First-principles data

BEEF-vdW run on Li9NTe3 in Pm-3m finished: bulk modulus K = 36 GPa
r²SCAN run on RhPd3 in No. 65 finished: bulk modulus K = 208 GPa
GGA-PBEsol run on Cs2BaZn2Te4 in No. 12 finished: bulk modulus K = 17 GPa
HSE12 run on CsRb3Gd4O8 in R-3m finished: bulk modulus K = 83 GPa
PET-OMat-S (machine-learned potential) run on AuCu2Ag in P4/mmm finished: bulk modulus K = 124 GPa
PET-OMat-S (machine-learned potential) run on Mg2NiCu3 in No. 166 finished: bulk modulus K = 100 GPa
GGA-PBEsol run on ZrMo2 in Fd-3m, on the lattice of ZrCo2 finished: bulk modulus K = 554 GPa; vs measured: unstrained ZrMo2 (C15 Laves, Fd-3m): bulk modulus 200.4 GPa (polycrystal, sample with 5% Mo, corrected for porosity, ultrasonic pulse-echo)
PET-OMat-S (machine-learned potential) run on Ta2Mn4GeSi in P4/mmm finished: bulk modulus K = 222 GPa
PET-OMat-S (machine-learned potential) run on YMn2O6 in No. 162 finished: bulk modulus K = 144 GPa
PET-OMAD-S (machine-learned potential) run on BaCa2Zn2CdIn in No. 160 finished: bulk modulus K = 30 GPa
MACE-MPA-0 (machine-learned potential) run on Hf2ZnAl in No. 38 finished: bulk modulus K = 113 GPa
r²SCAN run on BaRa2Ga3Si3H3 in No. 146 finished: bulk modulus K = 51 GPa
MACE-MPA-0 (machine-learned potential) run on YCdAsO in No. 129, at the lattice parameters of YZnAsO finished: bulk modulus K = 110 GPa
SevenNet-l3i5+D3(BJ) (machine-learned potential) run on SbIn3Se6 in P21/m finished: bulk modulus K = 31 GPa
GGA-PBEsol run on Ta2Nb2Ru5 in Immm finished: bulk modulus K = 260 GPa
PET-OMat-S (machine-learned potential) run on TiWCo3 in No. 9 finished: bulk modulus K = 217 GPa
SevenNet-0 (machine-learned potential) run on LaGaH4F2 in No. 139 finished: bulk modulus K = 23 GPa
PET-MAD-S 1.6 (machine-learned potential) run on BaPbPCl in No. 160 finished: bulk modulus K = 18 GPa
GGA-PBEsol run on Ti5Mo4 in No. 164 finished: bulk modulus K = 167 GPa
GGA-PBEsol run on post-perovskite MgGeO3 finished: bulk modulus K = 181 GPa; vs measured: MgGeO3 (ilmenite, R-3): bulk modulus 187 GPa (cubic-anvil XRD)
SevenNet-0 (machine-learned potential) run on Co2CuAl3 in No. 156 finished: bulk modulus K = 114 GPa
GGA-PBEsol run on Nb3Ga4 in No. 71 finished: bulk modulus K = 158 GPa
PET-OMat-S (machine-learned potential) run on W5Ta4Co in No. 123 finished: bulk modulus K = 241 GPa
r²SCAN run on Ba5Ga in P4/mmm finished: bulk modulus K = 11 GPa